Computed values

Si$_{0.5}$Ge$_{0.5}$(100)-(2×1), with one H on each dimer atom, after adsorbing 0.8 HCl per nm², removal of one surface atom as SiH2(g), in-plane supercell area: 1.23 nm2 | RPBE//r²SCAN+rVV10 (remark: not checked against measurements; a rebuilt layer, which a real surface needn't reach; an upper bound; one random arrangement of the alloy) | lowest removal energy found among the sites, with any ligands supplied by the surface 3.81 eV
initially clean Cu(111) after adsorption of 4.6 Br atoms per nm², removal of one surface atom as Cu(g), in-plane supercell area: 0.66 nm2 | r²SCAN+rVV10 (remark: not checked against measurements; an upper bound) | lowest removal energy found among the sites, with any ligands supplied by the surface 4.70 eV
HCl/MgO(100) (11.4 molecules nm⁻² adsorbed on the clean surface), removal of one surface atom as H2O(g), in-plane supercell area: 1.41 nm2 | RPBE//r²SCAN+rVV10 (remark: not checked against measurements; a rebuilt layer, which a real surface needn't reach; an upper bound) | lowest removal energy found among the sites, with any ligands supplied by the surface 0.34 eV
surface of amorphous HfO$_{2}$, initially clean, with HF adsorbed at an areal density of 10.0 nm⁻², removal of one surface atom as H2O(g), in-plane supercell area: 1.20 nm2 | RPBE//r²SCAN+rVV10 (remark: not checked against measurements; a rebuilt layer, which a real surface needn't reach; an upper bound; one patch of a glass that a learned potential made) | lowest removal energy found among the sites, with any ligands supplied by the surface 0.63 eV
rearranged form of amorphous InGaZnO4 with OH, after replacing 3.4 OH per nm² by Cl, removal of one surface atom as ZnCl2(g), 1.16 nm² cell | r²SCAN+rVV10 (remark: not checked against measurements; a rebuilt layer, which a real surface needn't reach; an upper bound; one patch of a glass that a learned potential made) | lowest removal energy found among the sites, with any ligands supplied by the surface 4.11 eV
Cl-adsorbed Si(100) (θ = 6.8 Cl/nm², clean starting surface: p(2×2), buckled dimers), removal of one surface atom as SiCl4(g), in-plane supercell area: 1.18 nm2 | rev-vdW-DF2//r²SCAN+rVV10 (remark: not checked against measurements; an upper bound) | lowest removal energy found among the sites, with any ligands supplied by the surface 5.40 eV
initially clean Al(110) after adsorption of 17.8 Br atoms per nm², removal of one surface atom as AlBr3(g), in-plane supercell area: 0.90 nm2 | RPBE//r²SCAN+rVV10 (remark: not checked against measurements; a rebuilt layer, which a real surface needn't reach; an upper bound) | lowest removal energy found among the sites, with any ligands supplied by the surface -3.51 eV
AlN(10-10), with one OH on each top Al and one H on each top N, after adsorbing 4.3 HCl per nm², removal of one surface atom as AlCl3(g), in-plane supercell area: 0.93 nm2 | HSE06//r²SCAN+rVV10 (remark: not checked against measurements; a rebuilt layer, which a real surface needn't reach; an upper bound; the starting surface has a lower form) | lowest removal energy found among the sites, with any ligands supplied by the surface 4.40 eV
H-adsorbed Ge(100) (θ = 12.5 H/nm², clean starting surface: p(2×2), buckled dimers), removal of one surface atom as GeH2(g), in-plane supercell area: 1.28 nm2 | rev-vdW-DF2//r²SCAN+rVV10 (remark: not checked against measurements; a rebuilt layer, which a real surface needn't reach; an upper bound) | lowest removal energy found among the sites, with any ligands supplied by the surface 2.05 eV
OH-terminated a-SiO$_{2}$ with 1.4 HF/nm² adsorbed (rearranged structure), removal of one surface atom as H2O(g), in-plane supercell area: 1.45 nm2 | HSE06//r²SCAN+rVV10 (remark: not checked against measurements; a rebuilt layer, which a real surface needn't reach; an upper bound; one patch of a glass that a learned potential made) | lowest removal energy found among the sites, with any ligands supplied by the surface 0.69 eV
rearranged form of amorphous Al2O3 with F, after adsorbing 3.6 HF per nm², removal of one surface atom as AlF3(g), 1.11 nm² cell | HSE06//r²SCAN+rVV10 (remark: not checked against measurements; a rebuilt layer, which a real surface needn't reach; an upper bound; one patch of a glass that a learned potential made) | lowest removal energy found among the sites, with any ligands supplied by the surface 3.11 eV
fluorinated monoclinic ZrO$_{2}$($\bar{1}$11) (restructured, F-bearing) after a surface uptake of 1.5 HF nm⁻², removal of one surface atom as H2O(g), in-plane supercell area: 1.33 nm2 | r²SCAN+rVV10 (remark: not checked against measurements; an upper bound) | lowest removal energy found among the sites, with any ligands supplied by the surface 2.12 eV